## ordered Hf$_{0.5}$Ti$_{0.5}$Si (Pmn2$_{1}$, no. 31), (100) facet, d$_{slab}$ = 3.7 Å
DFT-PBE results
DOS within ~0.2 eV of E$_{F}$: 0.708 states/eV per atom

## vanadium nitride (P6$_{3}$/mmc, no. 194), (11$\bar{2}$0) facet, d$_{slab}$ = 4.1 Å
DFT-PBE results
DOS within ~0.2 eV of E$_{F}$: 0.911 states/eV per atom